Computed values

1. hexagonal YbIr4B (ytterbium iridium boride) (space group P6/mmm, no. 191): r2SCAN meta-GGA largest atom-resolved magnetic moment 0.52 μB, magnetisation μ0M 0.00 T, Fermi-level spin polarization magnitude 0.0 %, energy of the lowest non-ferromagnetic order relative to the ferromagnetic state -29 meV per magnetic atom
2. orthorhombic Zr-Re-Mn compound ZrReMn (space group Imma, no. 74): r2SCAN meta-GGA theoretical density 11.15 g/cm3, ΔE vs. competing phases 13 meV/atom, cohesion energy 5.80 eV atom⁻¹, DOS at EF 0.76 per eV per atom
3. monoclinic TlMn3AlO8 (thallium manganese aluminum oxide) (space group Cm, no. 8): r2SCAN+rVV10 modulus of rigidity (G) 67 GPa, elastic modulus (E) 178 GPa
4. CrMoF6 (space group R-3): r2SCAN+U calculated smallest direct band-gap energy Eg,dir 3.82 eV
5. monoclinic MnTiSe4 (manganese titanium selenide) (space group P2/m, no. 10): r2SCAN+rVV10 theoretical density 5.36 g/cm3, ΔE vs. competing phases 27 meV/atom, cohesion energy 4.16 eV atom⁻¹, DOS at EF 0.31 per eV per atom
6. orthorhombic CoFe3Al2O8 (cobalt iron aluminum oxide) (space group P2221, no. 17): r2SCAN+U bipolar energy splitting 0.62 eV
7. trigonal Ba2MgH6 (barium magnesium hydride) (space group P-3m1, no. 164): r2SCAN meta-GGA E_f -0.6 eV atom⁻¹
8. monoclinic CaVMoO6 (calcium vanadium molybdenum oxide) (space group Cm, no. 8): r2SCAN meta-GGA largest atom-resolved magnetic moment 0.47 μB, magnetisation μ0M 0.10 T
9. CsPdPtSe3 (space group C2/m): r2SCAN+rVV10 calculated VBM–CBM gap 1.3 eV
10. monoclinic PdCl2 (palladium(II) chloride) (space group C2/m, no. 12): optB86b-vdW E_f -0.6 eV atom⁻¹; vs observed: PdCl2 (phase not stated): formation enthalpy -199 kJ/mol, or -0.687 eV/atom (298 K)
11. K2BaP6 (space group P6/mcc): DFT (PBEsol) E_f -0.6 eV atom⁻¹
12. hexagonal TiTa4As3P2 (space group P63/mmc, no. 194), spin-unpolarized: r2SCAN meta-GGA E_f -0.9 eV atom⁻¹
13. cubic Ag7GeO4 (space group F-43m, no. 216): r2SCAN meta-GGA E_f -0.3 eV atom⁻¹
14. tetragonal Li-U-Pt compound Li2UPt2 (space group I4/mmm, no. 139): r2SCAN meta-GGA theoretical density 12.29 g/cm3, ΔE vs. competing phases 53 meV/atom, cohesion energy 4.62 eV atom⁻¹, DOS at EF 0.65 per eV per atom
15. orthorhombic LiCuNb2S4 (lithium copper niobium sulfide) (space group Pmma, no. 51): r2SCAN+rVV10 atomic volume 15 A^3/atom
16. CaSnO2(OH)2 (space group P21/c): DFT (PBE) theoretical density 4.39 g/cm3, ΔE vs. competing phases 17 meV/atom, cohesion energy 4.54 eV atom⁻¹
17. tetragonal Ta-Zn compound TaZn4 (space group P4/mmm, no. 123), spin-unpolarized: r2SCAN meta-GGA atomic volume 15 A^3/atom
18. triclinic Tl2Fe2O3(OH)4·H2O (space group P1, no. 1): r2SCAN+U+rVV10 atomic volume 11 A^3/atom
19. tetragonal K2SnTe5 (potassium tin telluride) (space group I4/mcm, no. 140): HSE06 hybrid DFT calculated smallest direct band-gap energy Eg,dir 1.48 eV
20. CaCo2 (space group P63/mmc): r2SCAN meta-GGA magnetization M 0.9 μB per atom
21. monoclinic Li3Mn2Fe3O8 (lithium manganese iron oxide) (space group P2, no. 3): r2SCAN meta-GGA theoretical density 4.78 g/cm3, ΔE vs. competing phases 60 meV/atom, cohesion energy 4.87 eV atom⁻¹
22. rhombohedral CdRhF6 (cadmium rhodium fluoride) (space group R-3, no. 148): r2SCAN meta-GGA calculated smallest direct band-gap energy Eg,dir 0.37 eV
23. trigonal BaTaNbO6 (barium tantalum niobium oxide) (space group P312, no. 149): DFT (PBE) atomic volume 16 A^3/atom
24. tetragonal Ag2BeCl4 (silver beryllium chloride) (space group I-42m, no. 121): r2SCAN+rVV10 calculated VBM–CBM gap 3.1 eV